Relaxed structures from a DFT study of As substituting for Si at the coincidence interface of B20 CoSi(001) with two sheets of graphene

They can include metastable forms and reference structures, such as a clean host or a free molecule. Learned potentials proposed many of the starting structures, and made any amorphous part.

A periodic cell (AsC60Co48Si47), relaxed in r2SCAN+rVV10 with the first 46 atoms held:
156
Lattice="8.7486 0 0 0 8.7486 0 1.9064 1.4703 21.3063" pbc="T T T"
C 3.593 1.201 15.536
C 2.238 1.596 15.544
C 1.842 2.95 15.548
C 3.99 8.596 15.549
C 5.925 1.786 15.564
C 4.571 2.179 15.555
C 8.259 2.369 15.584
C 6.903 2.764 15.576
C 9.238 3.348 15.565
C 4.177 3.535 15.566
C 2.821 3.928 15.556
C 6.508 4.119 15.555
C 5.155 4.514 15.559
C 8.843 4.702 15.559
C 7.488 5.097 15.554
C 2.426 5.284 15.564
C 9.821 5.679 15.573
C 4.761 5.868 15.554
C 3.407 6.262 15.568
C 7.092 6.451 15.572
C 5.738 6.847 15.556
C 9.427 7.034 15.595
C 8.072 7.43 15.605
C 3.01 7.617 15.573
C 1.655 8.012 15.579
C 5.343 8.201 15.555
C 7.677 8.786 15.586
C 6.32 9.18 15.57
C 10.008 9.366 15.568
C 8.655 9.762 15.577
Co 3.533 2.921 18.769
Co 7.903 2.899 18.754
Si 2.714 5.113 18.761
Si 7.092 5.099 18.757
Co 3.523 7.294 18.759
Co 7.903 7.28 18.751
Si 2.715 9.491 18.763
Si 7.088 9.472 18.757
Si 5.713 2.848 19.347
Si 10.085 2.848 19.347
Si 5.711 7.226 19.334
Si 10.083 7.224 19.342
Co 4.876 5.074 19.565
Co 9.248 5.068 19.566
Co 4.873 9.445 19.571
Co 9.249 9.444 19.57
Co 3.856 0.488 0.42
Co 8.229 0.488 0.422
Si 2.976 2.716 0.362
Si 7.35 2.715 0.367
Co 3.857 4.864 0.417
Co 8.228 4.863 0.419
Si 2.977 7.089 0.367
Si 7.35 7.089 0.368
Co 1.655 1.399 1.707
Co 6.029 1.397 1.707
Si 0.786 3.545 1.748
Co 1.654 5.775 1.705
Co 6.031 5.771 1.705
Si 5.164 3.543 1.75
Si 0.789 7.918 1.753
Si 5.164 7.916 1.751
Si 3.798 1.357 2.555
Si 8.17 1.352 2.562
Co 2.926 3.596 2.595
Co 7.301 3.587 2.612
Si 3.798 5.73 2.557
Si 8.172 5.727 2.561
Co 2.929 7.962 2.611
Co 7.302 7.961 2.612
Si 1.603 0.532 3.932
Si 5.987 0.534 3.938
Co 0.735 2.679 3.885
Co 5.11 2.677 3.895
Si 1.608 4.913 3.936
Si 5.987 4.908 3.936
Co 0.741 7.049 3.892
Co 5.119 7.042 3.888
Si 2.952 2.743 4.71
Si 2.975 7.088 4.747
Co 3.843 0.483 4.78
Co 8.218 0.488 4.799
Si 7.351 2.718 4.752
Co 3.841 4.866 4.797
Co 8.221 4.862 4.796
Si 7.357 7.091 4.75
Co 1.658 1.401 6.067
Co 6.046 1.395 6.078
Si 0.788 3.546 6.143
Si 5.191 3.58 6.131
Co 1.67 5.771 6.085
Co 6.057 5.765 6.084
Si 0.784 7.915 6.145
Si 5.183 7.88 6.114
As 3.794 1.34 6.946
Si 8.174 1.333 6.959
Co 2.922 3.579 6.958
Co 7.307 3.568 6.96
Si 3.805 5.711 6.957
Si 8.186 5.71 6.953
Co 2.916 7.932 6.96
Co 7.296 7.947 6.963
Co 5.154 7.037 8.243
Co 0.786 2.644 8.251
Co 5.159 2.666 8.257
Co 0.78 7.027 8.255
Si 1.629 4.875 8.491
Si 6.001 4.88 8.486
Si 1.6 9.234 8.544
Si 6.011 9.238 8.539
Si 7.374 2.623 9.057
Si 2.978 2.674 9.118
Co 3.819 4.834 9.069
Co 8.194 4.812 9.052
Si 2.998 7.006 9.07
Si 7.37 6.986 9.059
Co 3.803 9.21 9.071
Co 8.179 9.182 9.069
C 3.742 4.824 12.233
C 2.386 5.219 12.247
C 3.554 1.136 12.26
C 7.242 1.326 12.282
C 5.888 1.72 12.269
C 9.575 1.909 12.276
C 8.221 2.304 12.288
C 3.159 2.491 12.263
C 1.804 2.887 12.261
C 5.492 3.074 12.266
C 4.138 3.469 12.252
C 7.824 3.658 12.272
C 6.469 4.054 12.275
C 1.409 4.241 12.252
C 8.803 4.637 12.251
C 6.074 5.407 12.275
C 4.722 5.803 12.26
C 8.408 5.992 12.264
C 7.053 6.386 12.279
C 1.991 6.573 12.263
C 9.386 6.97 12.267
C 4.326 7.156 12.28
C 2.971 7.551 12.274
C 6.657 7.74 12.276
C 5.304 8.134 12.275
C 8.992 8.324 12.269
C 7.637 8.719 12.27
C 2.575 8.906 12.272
C 1.222 9.303 12.275
C 4.91 9.489 12.257
Si 3.523 2.019 20.864
Si 7.897 2.015 20.861
Co 2.641 4.162 20.856
Co 7.018 4.157 20.854
Si 3.524 6.395 20.86
Si 7.897 6.39 20.857
Co 2.641 8.535 20.855
Co 7.017 8.53 20.854

A periodic cell (AsC60Co48Si47), relaxed in r2SCAN+rVV10 with the first 46 atoms held:
156
Lattice="8.7486 0 0 0 8.7486 0 1.9064 1.4703 21.3063" pbc="T T T"
C 3.593 1.201 15.536
C 2.238 1.596 15.544
C 1.842 2.95 15.548
C 3.99 8.596 15.549
C 5.925 1.786 15.564
C 4.571 2.179 15.555
C 8.259 2.369 15.584
C 6.903 2.764 15.576
C 9.238 3.348 15.565
C 4.177 3.535 15.566
C 2.821 3.928 15.556
C 6.508 4.119 15.555
C 5.155 4.514 15.559
C 8.843 4.702 15.559
C 7.488 5.097 15.554
C 2.426 5.284 15.564
C 9.821 5.679 15.573
C 4.761 5.868 15.554
C 3.407 6.262 15.568
C 7.092 6.451 15.572
C 5.738 6.847 15.556
C 9.427 7.034 15.595
C 8.072 7.43 15.605
C 3.01 7.617 15.573
C 1.655 8.012 15.579
C 5.343 8.201 15.555
C 7.677 8.786 15.586
C 6.32 9.18 15.57
C 10.008 9.366 15.568
C 8.655 9.762 15.577
Co 3.533 2.921 18.769
Co 7.903 2.899 18.754
Si 2.714 5.113 18.761
Si 7.092 5.099 18.757
Co 3.523 7.294 18.759
Co 7.903 7.28 18.751
Si 2.715 9.491 18.763
Si 7.088 9.472 18.757
Si 5.713 2.848 19.347
Si 10.085 2.848 19.347
Si 5.711 7.226 19.334
Si 10.083 7.224 19.342
Co 4.876 5.074 19.565
Co 9.248 5.068 19.566
Co 4.873 9.445 19.571
Co 9.249 9.444 19.57
Co 3.856 0.489 0.418
Co 8.23 0.489 0.419
Si 2.976 2.717 0.364
Si 7.351 2.717 0.366
Co 3.856 4.863 0.417
Co 8.23 4.863 0.418
Si 2.977 7.09 0.366
Si 7.35 7.089 0.366
Co 1.656 1.401 1.704
Co 6.03 1.399 1.702
Si 5.164 3.543 1.75
Co 1.655 5.773 1.703
Co 6.03 5.772 1.702
Si 0.789 7.918 1.75
Si 5.163 7.918 1.748
Si 0.789 3.545 1.751
Si 3.798 1.356 2.558
Si 8.171 1.355 2.558
Co 2.928 3.589 2.607
Co 7.302 3.589 2.609
Si 3.796 5.728 2.557
Si 8.171 5.727 2.558
Co 2.927 7.965 2.605
Co 7.301 7.963 2.605
Si 1.609 0.537 3.933
Si 5.984 0.537 3.932
Co 0.738 2.677 3.888
Co 5.115 2.678 3.887
Si 1.609 4.909 3.935
Si 5.983 4.909 3.932
Co 0.738 7.049 3.884
Co 5.113 7.05 3.881
Si 2.976 2.724 4.744
Si 2.975 7.096 4.739
Si 7.35 7.095 4.738
Co 3.843 0.495 4.787
Co 8.217 0.492 4.788
Si 7.351 2.723 4.752
Co 3.844 4.866 4.79
Co 8.215 4.859 4.798
Co 1.667 1.404 6.068
Co 6.042 1.404 6.071
Si 0.787 3.549 6.136
Si 5.17 3.552 6.133
Co 1.667 5.778 6.07
Co 6.041 5.778 6.067
Si 0.789 7.926 6.123
Si 5.16 7.924 6.116
Si 3.797 1.349 6.939
Si 8.171 1.345 6.94
Co 2.925 3.579 6.946
Si 3.798 5.721 6.937
Si 8.179 5.726 6.932
Co 7.296 7.946 6.936
Co 2.92 7.955 6.94
Co 7.298 3.568 6.99
Co 0.778 2.667 8.23
Co 5.149 2.66 8.228
Co 5.142 7.048 8.22
Co 0.786 7.051 8.228
Si 5.98 4.928 8.424
Si 5.969 9.237 8.408
Si 1.619 9.264 8.446
Si 1.635 4.902 8.45
Co 3.813 4.838 9.048
Co 8.207 4.875 9.022
Si 2.994 7.017 9.047
Si 7.372 7.013 9.05
Co 3.803 9.206 9.039
Co 8.177 9.18 9.027
Si 3 2.641 9.054
As 7.39 2.675 9.265
C 3.563 1.123 12.245
C 4.147 3.455 12.248
C 3.75 4.81 12.222
C 2.394 5.205 12.237
C 4.73 5.79 12.25
C 1.999 6.56 12.248
C 4.918 9.476 12.248
C 7.25 1.312 12.316
C 5.896 1.707 12.287
C 9.583 1.895 12.297
C 8.229 2.291 12.335
C 3.167 2.478 12.255
C 1.813 2.874 12.271
C 5.5 3.061 12.283
C 7.832 3.645 12.329
C 6.477 4.04 12.312
C 1.417 4.228 12.266
C 8.811 4.623 12.288
C 6.083 5.393 12.286
C 8.416 5.978 12.279
C 7.061 6.373 12.285
C 9.394 6.956 12.263
C 4.334 7.143 12.258
C 2.979 7.538 12.25
C 6.665 7.727 12.274
C 5.312 8.121 12.262
C 9 8.31 12.27
C 7.645 8.707 12.284
C 2.583 8.893 12.253
C 1.23 9.29 12.273
Si 3.523 2.02 20.863
Si 7.897 2.015 20.86
Co 2.641 4.163 20.855
Co 7.017 4.157 20.853
Si 3.524 6.395 20.86
Si 7.897 6.39 20.857
Co 2.641 8.535 20.854
Co 7.016 8.53 20.852

A slab (AsC60Co48Si47, net moment 0.5 μB), relaxed in r2SCAN+rVV10 with the first 46 atoms held:
156
Lattice="8.7486 0 0 0 8.7486 0 0 0 31.25" pbc="T T F"
C 6.32 0.431 9.846
C 1.259 0.617 9.844
C 3.593 1.201 9.812
C 2.238 1.596 9.82
C 5.925 1.786 9.84
C 4.571 2.179 9.831
C 1.842 2.95 9.824
C 0.489 3.348 9.842
C 4.177 3.535 9.842
C 2.821 3.928 9.833
C 6.508 4.119 9.832
C 5.155 4.514 9.836
C 0.094 4.702 9.836
C 7.488 5.097 9.831
C 2.426 5.284 9.84
C 1.072 5.679 9.85
C 4.761 5.868 9.831
C 3.407 6.262 9.844
C 7.092 6.451 9.848
C 5.738 6.847 9.833
C 3.01 7.617 9.849
C 5.343 8.201 9.832
C 3.99 8.596 9.825
C 7.677 0.037 9.863
C 8.655 1.013 9.854
C 8.259 2.369 9.861
C 6.903 2.764 9.853
C 0.678 7.034 9.872
C 8.072 7.43 9.881
C 1.655 8.012 9.856
Si 2.715 0.742 13.039
Si 7.088 0.723 13.034
Co 3.533 2.921 13.045
Co 7.903 2.899 13.03
Si 2.714 5.113 13.038
Si 7.092 5.099 13.033
Co 3.523 7.294 13.036
Co 7.903 7.28 13.028
Si 1.336 2.848 13.624
Si 5.713 2.848 13.624
Si 1.334 7.224 13.619
Si 5.711 7.226 13.61
Co 0.5 0.695 13.847
Co 4.873 0.696 13.848
Co 0.499 5.068 13.842
Co 4.876 5.074 13.842
C 7.603 0.041 6.488
C 2.542 0.229 6.483
C 1.187 0.624 6.485
C 4.875 0.812 6.48
C 3.52 1.207 6.479
C 7.208 1.395 6.486
C 5.853 1.791 6.482
C 0.792 1.979 6.484
C 8.186 2.374 6.486
C 3.125 2.562 6.479
C 1.77 2.957 6.481
C 5.458 3.145 6.481
C 4.103 3.54 6.48
C 7.791 3.728 6.485
C 6.436 4.124 6.483
C 1.375 4.312 6.483
C 0.021 4.707 6.485
C 3.708 4.895 6.481
C 2.354 5.29 6.483
C 6.041 5.478 6.483
C 4.687 5.873 6.482
C 8.374 6.061 6.487
C 7.019 6.457 6.486
C 1.958 6.645 6.486
C 0.604 7.04 6.488
C 4.292 7.228 6.483
C 2.937 7.623 6.484
C 6.624 7.811 6.486
C 5.27 8.206 6.482
C 0.209 8.395 6.488
Co 7.006 4.149 15.148
Co 7.005 8.522 15.149
Si 3.519 2.003 15.16
Si 7.894 1.999 15.157
Co 2.631 4.155 15.151
Si 3.52 6.378 15.157
Si 7.894 6.374 15.154
Co 2.63 8.527 15.15
Co 1.385 1.938 16.027
Co 5.76 1.937 16.026
Si 0.498 4.178 15.965
Si 4.872 4.178 15.963
Co 1.384 6.311 16.026
Co 5.76 6.311 16.026
Si 0.498 8.55 15.965
Si 4.873 8.55 15.965
Co 3.567 2.861 17.31
Co 7.941 2.859 17.309
Co 3.565 7.232 17.311
Co 7.941 7.231 17.309
Si 2.697 0.629 17.365
Si 7.071 0.628 17.364
Si 2.696 5.003 17.366
Si 7.072 5.003 17.365
Co 0.46 0.677 18.219
Co 4.834 0.678 18.219
Si 1.331 2.816 18.172
Si 5.706 2.816 18.173
Co 0.461 5.052 18.225
Co 4.835 5.051 18.222
Si 1.331 7.187 18.173
Si 5.704 7.188 18.172
Si 3.519 1.997 19.548
Si 7.893 1.997 19.548
Co 2.643 4.135 19.505
Co 7.023 4.135 19.503
Si 7.889 6.368 19.55
Co 2.645 8.506 19.499
Co 7.02 8.508 19.497
Si 3.516 6.367 19.552
Co 1.378 1.948 20.412
Co 5.751 1.952 20.415
Si 0.51 4.184 20.371
Si 4.886 4.184 20.36
Co 1.372 6.314 20.427
Co 5.752 6.32 20.419
Si 0.509 8.556 20.353
Si 4.884 8.556 20.355
Si 2.692 0.637 21.749
Si 7.062 0.635 21.742
Co 3.58 2.875 21.69
Co 7.956 2.873 21.695
Co 3.574 7.245 21.692
Co 7.953 7.245 21.691
Si 2.689 5.008 21.768
Si 7.07 5.005 21.767
Co 0.448 0.659 22.572
Co 4.819 0.663 22.577
Si 1.331 2.809 22.562
Si 5.703 2.815 22.576
Co 0.45 5.025 22.644
Co 4.824 5.027 22.585
Si 1.328 7.186 22.563
Si 5.693 7.184 22.565
Co 7.041 8.492 23.842
Co 2.679 4.108 23.864
Co 7.065 4.105 23.879
Co 2.678 8.486 23.851
Si 7.905 1.936 24.062
Si 3.559 1.962 24.113
Si 3.564 6.35 24.099
Si 7.906 6.388 24.06
Co 1.362 1.893 24.683
Co 5.736 1.902 24.699
Co 1.374 6.333 24.701
Co 5.738 6.288 24.693
Si 0.531 8.501 24.742
Si 4.909 8.489 24.745
Si 4.92 4.111 24.759
As 0.578 4.126 25.01

A slab (AsC60Co48Si47, net moment 0.2 μB), relaxed in r2SCAN+rVV10 with the first 46 atoms held:
156
Lattice="8.7486 0 0 0 8.7486 0 0 0 31.25" pbc="T T F"
C 6.32 0.431 9.846
C 1.259 0.617 9.844
C 3.593 1.201 9.812
C 2.238 1.596 9.82
C 5.925 1.786 9.84
C 4.571 2.179 9.831
C 1.842 2.95 9.824
C 0.489 3.348 9.842
C 4.177 3.535 9.842
C 2.821 3.928 9.833
C 6.508 4.119 9.832
C 5.155 4.514 9.836
C 0.094 4.702 9.836
C 7.488 5.097 9.831
C 2.426 5.284 9.84
C 1.072 5.679 9.85
C 4.761 5.868 9.831
C 3.407 6.262 9.844
C 7.092 6.451 9.848
C 5.738 6.847 9.833
C 3.01 7.617 9.849
C 5.343 8.201 9.832
C 3.99 8.596 9.825
C 7.677 0.037 9.863
C 8.655 1.013 9.854
C 8.259 2.369 9.861
C 6.903 2.764 9.853
C 0.678 7.034 9.872
C 8.072 7.43 9.881
C 1.655 8.012 9.856
Si 2.715 0.742 13.039
Si 7.088 0.723 13.034
Co 3.533 2.921 13.045
Co 7.903 2.899 13.03
Si 2.714 5.113 13.038
Si 7.092 5.099 13.033
Co 3.523 7.294 13.036
Co 7.903 7.28 13.028
Si 1.336 2.848 13.624
Si 5.713 2.848 13.624
Si 1.334 7.224 13.619
Si 5.711 7.226 13.61
Co 0.5 0.695 13.847
Co 4.873 0.696 13.848
Co 0.499 5.068 13.842
Co 4.876 5.074 13.842
C 7.644 0.002 6.489
C 2.583 0.191 6.483
C 1.229 0.586 6.486
C 4.916 0.774 6.481
C 3.562 1.169 6.48
C 7.249 1.357 6.487
C 5.895 1.752 6.483
C 0.834 1.94 6.485
C 8.228 2.335 6.487
C 3.167 2.523 6.48
C 1.812 2.919 6.482
C 5.5 3.107 6.482
C 4.145 3.502 6.481
C 7.832 3.69 6.486
C 6.478 4.085 6.484
C 1.417 4.273 6.483
C 0.062 4.668 6.486
C 3.75 4.856 6.482
C 2.395 5.252 6.484
C 6.083 5.44 6.484
C 4.728 5.835 6.483
C 8.416 6.023 6.488
C 7.061 6.418 6.487
C 2 6.606 6.486
C 0.645 7.001 6.489
C 4.333 7.189 6.483
C 2.978 7.585 6.484
C 6.666 7.773 6.487
C 5.311 8.168 6.483
C 0.25 8.356 6.489
Co 7.006 4.149 15.148
Co 7.005 8.523 15.149
Si 3.519 2.003 15.16
Si 7.893 1.998 15.158
Co 2.631 4.155 15.15
Si 3.52 6.379 15.156
Si 7.894 6.375 15.154
Co 2.63 8.527 15.15
Co 1.384 1.938 16.028
Co 5.76 1.936 16.027
Si 0.498 4.177 15.964
Si 4.873 4.178 15.963
Co 1.384 6.312 16.025
Co 5.76 6.311 16.026
Si 0.498 8.55 15.966
Si 4.873 8.55 15.965
Co 3.567 2.859 17.31
Co 7.939 2.859 17.31
Co 3.566 7.233 17.31
Co 7.94 7.232 17.31
Si 2.697 0.628 17.365
Si 7.071 0.628 17.366
Si 2.699 5.005 17.363
Si 7.072 5.003 17.364
Co 0.46 0.676 18.222
Co 4.836 0.675 18.223
Si 1.33 2.813 18.17
Si 5.704 2.814 18.173
Co 0.463 5.053 18.222
Co 4.835 5.052 18.221
Si 1.332 7.189 18.172
Si 5.705 7.189 18.173
Si 3.515 1.992 19.544
Si 7.889 1.995 19.55
Co 2.64 4.133 19.5
Co 7.018 4.135 19.5
Si 7.891 6.371 19.55
Co 2.647 8.505 19.503
Co 7.015 8.51 19.505
Si 3.518 6.369 19.552
Co 5.744 1.943 20.424
Co 1.38 1.95 20.414
Si 0.507 4.181 20.357
Si 4.886 4.186 20.357
Co 1.378 6.32 20.419
Co 5.75 6.324 20.421
Si 0.511 8.557 20.358
Si 4.881 8.559 20.373
Co 3.577 2.878 21.669
Co 7.95 2.871 21.689
Co 3.581 7.24 21.7
Co 7.954 7.249 21.691
Si 2.689 0.625 21.756
Si 7.06 0.639 21.763
Si 2.69 5.005 21.769
Si 7.068 5.012 21.754
Co 0.457 0.656 22.58
Co 4.798 0.684 22.622
Si 1.316 2.812 22.564
Si 5.708 2.815 22.569
Co 0.454 5.03 22.577
Co 4.822 5.03 22.592
Si 1.33 7.181 22.57
Si 5.701 7.19 22.57
Co 7.065 4.108 23.849
Co 2.689 4.078 23.874
Co 2.687 8.452 23.882
Co 7.066 8.478 23.852
Si 7.932 1.966 24.108
Si 3.568 6.321 24.142
Si 7.947 6.335 24.109
As 3.558 1.916 24.448
Co 1.321 1.902 24.707
Co 5.773 1.909 24.724
Si 0.527 4.116 24.742
Co 1.375 6.267 24.692
Co 5.774 6.284 24.701
Si 0.525 8.461 24.732
Si 4.967 4.168 24.763
Si 4.97 8.429 24.764

A slab (C60Co48Si48), relaxed in r2SCAN+rVV10 with the first 46 atoms held:
156
Lattice="8.7486 0 0 0 8.7486 0 0 0 31.25" pbc="T T F"
C 6.32 0.431 9.846
C 1.259 0.617 9.844
C 3.593 1.201 9.812
C 2.238 1.596 9.82
C 5.925 1.786 9.84
C 4.571 2.179 9.831
C 1.842 2.95 9.824
C 0.489 3.348 9.842
C 4.177 3.535 9.842
C 2.821 3.928 9.833
C 6.508 4.119 9.832
C 5.155 4.514 9.836
C 0.094 4.702 9.836
C 7.488 5.097 9.831
C 2.426 5.284 9.84
C 1.072 5.679 9.85
C 4.761 5.868 9.831
C 3.407 6.262 9.844
C 7.092 6.451 9.848
C 5.738 6.847 9.833
C 3.01 7.617 9.849
C 5.343 8.201 9.832
C 3.99 8.596 9.825
C 7.677 0.037 9.863
C 8.655 1.013 9.854
C 8.259 2.369 9.861
C 6.903 2.764 9.853
C 0.678 7.034 9.872
C 8.072 7.43 9.881
C 1.655 8.012 9.856
Si 2.715 0.742 13.039
Si 7.088 0.723 13.034
Co 3.533 2.921 13.045
Co 7.903 2.899 13.03
Si 2.714 5.113 13.038
Si 7.092 5.099 13.033
Co 3.523 7.294 13.036
Co 7.903 7.28 13.028
Si 1.336 2.848 13.624
Si 5.713 2.848 13.624
Si 1.334 7.224 13.619
Si 5.711 7.226 13.61
Co 0.5 0.695 13.847
Co 4.873 0.696 13.848
Co 0.499 5.068 13.842
Co 4.876 5.074 13.842
C 7.602 0.006 6.489
C 2.541 0.194 6.484
C 1.186 0.589 6.487
C 4.874 0.777 6.482
C 3.519 1.172 6.481
C 7.206 1.36 6.487
C 5.852 1.755 6.484
C 0.791 1.943 6.486
C 8.185 2.338 6.487
C 3.124 2.527 6.48
C 1.769 2.922 6.482
C 5.457 3.11 6.483
C 4.102 3.505 6.481
C 7.79 3.693 6.486
C 6.435 4.088 6.485
C 1.374 4.276 6.484
C 0.02 4.671 6.486
C 3.707 4.86 6.483
C 2.353 5.255 6.484
C 6.04 5.443 6.485
C 4.686 5.838 6.484
C 8.373 6.026 6.488
C 7.019 6.421 6.487
C 1.957 6.609 6.487
C 0.603 7.004 6.489
C 4.29 7.192 6.484
C 2.936 7.588 6.485
C 6.623 7.776 6.487
C 5.269 8.171 6.484
C 0.208 8.359 6.49
Co 7.006 4.149 15.148
Co 7.005 8.522 15.149
Si 3.519 2.003 15.161
Si 7.894 1.998 15.158
Co 2.631 4.154 15.151
Si 3.52 6.379 15.157
Si 7.894 6.374 15.154
Co 2.63 8.527 15.15
Co 1.384 1.937 16.028
Co 5.76 1.937 16.027
Si 0.498 4.177 15.965
Si 4.872 4.178 15.963
Co 1.384 6.311 16.026
Co 5.76 6.31 16.025
Si 0.498 8.551 15.965
Si 4.873 8.55 15.965
Co 3.567 2.859 17.31
Co 7.941 2.858 17.309
Co 3.567 7.233 17.31
Co 7.941 7.232 17.308
Si 2.698 0.629 17.366
Si 7.072 0.627 17.365
Si 2.697 5.003 17.365
Si 7.072 5.002 17.365
Co 0.46 0.677 18.222
Co 4.835 0.677 18.222
Si 1.331 2.814 18.173
Si 5.705 2.814 18.173
Co 0.46 5.051 18.222
Co 4.835 5.051 18.222
Si 1.331 7.188 18.172
Si 5.705 7.188 18.172
Co 2.644 4.133 19.501
Co 7.019 4.133 19.501
Co 2.644 8.507 19.501
Co 7.019 8.507 19.501
Si 3.518 1.994 19.551
Si 7.892 1.994 19.551
Si 3.518 6.369 19.551
Si 7.892 6.368 19.551
Co 1.377 1.947 20.418
Co 5.751 1.947 20.417
Si 0.51 4.182 20.361
Si 4.884 4.182 20.361
Co 1.377 6.321 20.417
Co 5.751 6.321 20.417
Si 0.51 8.556 20.361
Si 4.884 8.556 20.361
Co 3.577 2.872 21.692
Co 7.952 2.872 21.692
Co 3.577 7.246 21.692
Co 7.952 7.246 21.692
Si 2.688 0.634 21.76
Si 7.063 0.634 21.76
Si 2.688 5.008 21.76
Si 7.063 5.008 21.76
Co 0.446 0.658 22.583
Co 4.82 0.657 22.583
Si 1.325 2.808 22.574
Si 5.699 2.808 22.574
Co 0.446 5.032 22.583
Co 4.82 5.032 22.583
Si 1.325 7.182 22.574
Si 5.699 7.182 22.574
Co 2.682 4.103 23.859
Co 7.057 4.103 23.859
Co 2.682 8.478 23.859
Co 7.056 8.477 23.859
Si 3.553 1.961 24.119
Si 7.927 1.961 24.119
Si 3.553 6.335 24.118
Si 7.927 6.335 24.119
Co 1.363 1.899 24.698
Co 5.738 1.899 24.698
Si 0.543 4.104 24.747
Si 4.917 4.103 24.747
Co 1.364 6.274 24.698
Co 5.738 6.273 24.698
Si 0.543 8.478 24.747
Si 4.917 8.478 24.747
